Simulation summary

[HISS] hexagonal Ir(0001) slab [P6_3/mmc], 4.4 Å thick film (remark: doubtful: it includes the strain energy of another functional's geometry): surface formation energy = 2.74 J/m²
[optB88-vdW] trigonal RuIr intermetallic [P-3m1], (10-10) face, 7.0 Å thick film (remark: doubtful: it includes the strain energy of another functional's geometry): surface formation energy = 2.97 J/m²